Calculated properties

r2SCAN+rVV10 predicts that isopropoxodimethylaluminium adsorbed on a full inhibitor layer of butanethiol (bound by BuSH → C4H9S* + ½ H2; 6.1 per nm²), less one molecule per cell, on clean W(110) surface (1.48 nm² supercell) (remark: the reference layer relaxed to a lower form) has a shortest Al–H distance between the molecule and an inhibitor (Al in the molecule, H in the inhibitor) of 2.56 Å, an elevation of the precursor's Al above the highest non-hydrogen atom of the undisturbed layer of 1.8 Å and a Q_Bader(adsorbate) of 0.01 e.